Simulation summary

tetragonal HfO2:Ti (P42/nmc, Ti at 6.25% of cations), epitaxial constraint: polar phase (001), biaxial strain -3%, orientation of lowest energy for this phase, 1 SQS, Hf30Ti2O64
functional: DFT-r2SCAN
remark: the same calculation in r2SCAN+rVV10 missed its lab check; the tetragonal cell is distorted, and is tetragonal only on average
tr(ε^S)/3 (static, relative): 31.4
out-of-plane static permittivity at constant strain, with the four-fold axis perpendicular to the film: 17.9
smallest principal component of the clamped static dielectric tensor: 17.8
middle principal static relative permittivity at fixed strain: 32.3
maximum principal value of the clamped static dielectric tensor (constant strain): 44.0

ferroelectric LiTaO3 (space group R3c), interstitial Ar, in the growth that favours it most, with chemical potentials relative to the elements of 0 eV for Ar
functional: r²SCAN with HSE06 band edges
remark: a lower state may be missing; not checked against measurements
formation energy at the VBM for charge state +1: 3.28 eV

MoP (space group No. 187), freestanding [0001]-oriented nanowire, 1.18 nm in diameter,, 24-atom Mo12P12 repeat unit, axial transport at 300 K
functional: PBEsol + non-self-consistent spin-orbit coupling on rescaled r²SCAN geometries
remark: not checked against measurements
Sharvin conductance: 10.2 G₀
conductance per unit cross-section in the ballistic limit: 0.739 ×10¹⁵ S/m²
per-area ballistic conductance ratio (G/A)/(G/A)_bulk: 0.976
conductivity normalised by its bulk value at the same constant τ: 0.587

bare, unpassivated (110) RuAl, Cr atom (bonded to 6 C, and to 2 Al of the surface) of intact adsorbed Cr(CO)6, surface coverage 1.00 nm⁻²
functional: r²SCAN+rVV10
remark: at best metastable, as a reacted form is lower
minimum bond distance r_min(Cr–C): 1.85 Å
largest bonded Cr–C distance: 2.08 Å
distance from adsorbate Cr to the bonded surface Al atom: 2.66 Å
vertical distance above the highest heavy atom of the adsorbate-free surface: 2.1 Å

amorphous Ga-Zn oxide (Ga:Zn = 5:1), Ga atom (bonded to 4 O; 3.22 Å from the defect) at interstitial H (charge -1; as H on metal; nearest metals Ga at 1.6 Å, Ga at 2.4 Å, Ga at 2.9 Å, Ga at 3.0 Å and Zn at 3.1 Å)
functional: DFT-r2SCAN
remark: not checked against measurements; a learned potential made the glass; usually not the lowest form at this charge; without the cell's charged background, about 0.2 eV higher per unit of positive charge; with the core hole its sign may differ
Ga 1s binding energy shift in the initial-state approximation, relative to the Ga mean in the pristine film: 0.30 eV
initial-state Ga 1s core-level binding energy shift relative to the same atom in the defect-free structure: -0.08 eV

tetragonal rutile SnO2, substitutional rhenium on the tin site
functional: DFT-HSE06
remark: spin-orbit coupling matters here, and is left out; less sure for a partly filled d or f shell; the host's gap may be too narrow
transition level ε(+3/+2) measured from the VBM: 0.33 eV
transition level ε(+3/+2) measured down from the CBM: 2.54 eV
transition level ε(+2/+1) measured from the VBM: 1.76 eV
transition level ε(+2/+1) measured down from the CBM: 1.10 eV
transition level ε(+1/0) measured from the VBM: 2.48 eV
transition level ε(+1/0) measured down from the CBM: 0.39 eV

4H-SiC (space group P63mc), Co on Si's site, on the hexagonal site of Si, net spin 4 μB at charge -1 and 3 μB at charge -2
functional: DFT-r2SCAN
remark: the spin is unsure; such values missed their lab check
Franck–Condon shift dFC in charge state -1, from the geometry of charge state -2: 0.22 eV
Huang–Rhys S of the final charge state -1 after a vertical transition at the geometry of charge state -2: 2.5
effective phonon energy ħΩ in charge state -1, along the -1/-2 configuration coordinate: 74 meV
Franck–Condon shift dFC in charge state -2, from the geometry of charge state -1: 0.22 eV
Huang–Rhys S of the final charge state -2 after a vertical transition at the geometry of charge state -1: 2.5
effective phonon energy ħΩ in charge state -2, along the -1/-2 configuration coordinate: 75 meV

interstitial H near the interface of amorphous Al2O3 on amorphous InGaZnO4, 2.1 Å into the amorphous InGaZnO4 from interface 1, bonded to 1 O at charge +1, bonded to 1 Zn at charge -1, Fermi level at the VBM of amorphous InGaZnO4, against H2 molecules
functional: DFT-HSE06
remark: one site in one model; not checked against measurements
formation energy for a defect charge of +1: -3.70 eV
formation energy for a defect charge of 0: 2.39 eV
formation energy for a defect charge of -1: 4.11 eV

antiparallel bilayer of SnSe2 with its upper layer shifted 5/12 of the cell's long diagonal from AbC CbA stacking, under a vertical pressure of 4 GPa, sites lettered from the bottom, anions in capitals, AbC AcB is at 1/3
functional: r²SCAN+rVV10
remark: not checked against measurements
energy (enthalpy) measured from the AbC AcB registry: 32.70 meV per unit cell
interlayer distance between facing atomic planes: 2.689 Å
potential step ΔV (upper minus lower vacuum): 42.6 mV

gas-phase reaction (CH3)3CNH2 → CH3C(CH2)CH3 + NH3
functional: RPBE//PBE0-D3(BJ)
remark: not checked against measurements
ΔrH(298 K): 22.8 kJ/mol

Rh (space group No. 225), freestanding 0.76-nm-thick (100)-oriented thin film, slab of 4 atomic layers, ordered H adlayer (6.9 atoms/nm²) on the top surface
functional: RPBE on rescaled r²SCAN geometries
remark: functionals differ widely on its moments
max. site magnetic moment: 0.00 μ_B

low-density amorphous InGaZnO4 (5.53 g/cm³), O atom (bonded to 2 In, 1 Ga and 1 Zn; 3.58 Å from the defect) at interstitial H (charge -1; as a hydroxyl; nearest metals Zn at 2.4 Å, Ga at 2.5 Å, In at 2.5 Å, In at 2.8 Å and Ga at 3.2 Å)
functional: HSE06 on r²SCAN geometries
remark: such values missed their lab check; a learned potential made the glass; metals trap two of the electrons, and in HSE06 such forms are almost never as stable as charge +1; includes a lasting rearrangement of the glass; the sign means little, as η is near 1
¹⁷O C_Q: -2.22 MHz